Computed values

ordered Ga<sub>0.5</sub>Al<sub>0.5</sub>As<sub>0.75</sub>Sb<sub>0.25</sub> (C2, No. 5) (-2% biaxial strain in the (001) plane) was studied in DFT-HSE06, where its a-axis lattice constant equals 12.70 angstrom, its length of lattice vector b equals 5.686 angstrom, its unit-cell parameter c equals 5.870 angstrom, its density equals 4.715 g/cm^3, its avg. NN distance r<sub>NN</sub> equals 2.461 angstrom and its minimum first-shell distance around Sb equals 2.588 angstrom. Within r2SCANh, ZnO (R3m, No. 160) is found to have a calculated energy gap of 2.11 eV. Experimentally, ZnO (P63mc) has a band gap of 3.2 eV (300 K). Within r2SCAN+rVV10, TaRuNiAl (F-43m, No. 216) (remark: doubtful: the average over energy may be far from the value at the Fermi level itself, and can even change the other way) is found to have a density of states N(E) averaged over approximately E<sub>F</sub> ± 0.2 eV of 0.761 states/eV per atom. Within DFT-HSE06, Zn<sub>2</sub>PbSeS<sub>3</sub> (Cm, No. 8) (on the lattice of Zn2SnSeS3) is found to have a calculated energy gap of 1.51 eV. Within DFT-r2SCAN, Zr<sub>3</sub>PdCu<sub>2</sub>Al<sub>3</sub> (P-62m, No. 189) is found to have a resistivity ρ at 300 K of 43.4 uOhm cm. MgGa2Se3Te (P1) was studied in DFT-r2SCAN, where its longest center-to-vertex distance in the Se coordination polyhedron equals 2.598 angstrom. Mg<sub>3</sub>Pd<sub>6</sub>Ag<sub>2</sub>Au (C2/m, No. 12) was studied in DFT-r2SCAN, where its density of states N(E) averaged over approximately E<sub>F</sub> ± 0.4 eV equals 0.324 states/eV per atom, its Γ-point frequency of the computational cell's topmost phonon branch equals 241.3 cm^-1 and its mixing energy relative to MgPd<sub>2</sub>Ag and MgPd<sub>2</sub>Au in the P4/mmm structure equals -0.967 meV/atom. ordered Al<sub>0.5</sub>Ga<sub>0.5</sub>Te<sub>0.25</sub>Se<sub>0.5</sub>S<sub>0.25</sub> (Pm, No. 6) was studied in HISS+SOC (remark: doubtful: it includes the strain energy of another functional's geometry), where its mixing energy relative to Ga<sub>4</sub>TeSe<sub>2</sub>S and Al<sub>4</sub>TeSe<sub>2</sub>S in the Pm structure equals -25.63 meV/atom. AlGaPN (I-4m2) was studied in PET-OMAD-S (machine-learned potential), where its Γ-point frequency of the computational cell's topmost phonon branch equals 482.7 cm^-1. TaSiC<sub>2</sub> (P6<sub>3</sub>mc, No. 186) was studied in SCAN, where its density of states N(E) averaged over approximately E<sub>F</sub> ± 0.2 eV equals 0.333 states/eV per atom. Zn3SSeTe (Cm, #8) was studied in DFT-HSE06, where its calculated min. direct gap equals 2.131 eV. Within rev-vdW-DF2, Y<sub>4</sub>AgAl<sub>3</sub> (Pmmm, No. 47) is found to have a density of states N(E) averaged over approximately E<sub>F</sub> ± 0.2 eV of 0.661 states/eV per atom. Within DFT-r2SCAN, Ta<sub>2</sub>Pd (I4/mmm, No. 139) is found to have a density of states N(E) averaged over approximately E<sub>F</sub> ± 0.2 eV of 0.867 states/eV per atom and a ⟨v<sub>F</sub>⟩ of 4.048 10⁵ m/s. Within DFT (LDA), ScBrI2 (C2/m) (remark: without LO-TO splitting) is found to have a maximum zone-center phonon frequency (no LO-TO splitting) of 275 cm^-1. Within LAK, Ti<sub>2</sub>ZnGe (I4/mmm, No. 139) is found to have a density of states N(E) averaged over approximately E<sub>F</sub> ± 0.2 eV of 0.625 states/eV per atom and a ⟨v<sub>F</sub>⟩ of 3.795 10⁵ m/s. kawazulite (Bi<sub>2</sub>Te<sub>2</sub>Se) was studied in GFN1-xTB (tight binding), where its lowest ω<sub>opt</sub>(Γ) (< 0 if imaginary) equals 41.77 cm^-1.